TaS2 (tantalum sulfide) in #166, tin dopant on a tantalum site, substituted fraction x = 1/8
functional: TM
density of states within about 0.4 eV of the Fermi level: 0.468 states/eV per atom

KGaPH in #156
functional: r2SCAN+D3(BJ)-ATM
formation energy: -0.5 eV/atom

UPt in Cmcm, (001) surface, 7.9 Å film
functional: BEEF-vdW
remark: doubtful: it includes the strain energy of another functional's geometry
surface energy: 1.3 J/m2

intermetallic MgZrPdCu in #216, neutral antisite palladium on the magnesium sublattice, supercell of 32 atoms
functional: HSE03
density of states within about 0.4 eV of the Fermi level: 0.620 states/eV per atom

intermetallic NbRuRhAl(110) slab in #99, 8.5 Å thick layer
functional: rVV10
density of states within about 0.2 eV of the Fermi level: 0.598 states/eV per atom

intermetallic Y4Zn3In in #166, mercury dopant on an indium site, substituted fraction x = 1/4
functional: r2SCAN+SOC
density of states within about 0.4 eV of the Fermi level: 0.705 states/eV per atom

Zr6VNiO2 (zirconium vanadium nickel oxide) in #38
functional: EV93
density of states within about 0.4 eV of the Fermi level: 0.769 states/eV per atom
spin polarisation near the Fermi level: -11.91 %
largest spin moment on one atom: 1.228 μB

Ga3P2As(010) slab in #9, 5.8 Å thick layer
functional: HSE06
calculated band gap: 1.1 eV

CoPTe in #29
functional: HSE06
calculated band gap: 1.0 eV

HfSeTe in #216
functional: r²SCAN
formation energy: -1.2 eV/atom

Ba3Nb4O12 (barium niobium oxide) in #229
functional: BLYP
remark: doubtful
density of states within about 0.4 eV of the Fermi level: 0.177 states/eV per atom

TaNb2Mo2Si10 (tantalum niobium molybdenum silicide) in #69, neutral antisite niobium on the molybdenum sublattice, supercell of 45 atoms
functional: GGA-PBEsol
density of states within about 0.4 eV of the Fermi level: 0.282 states/eV per atom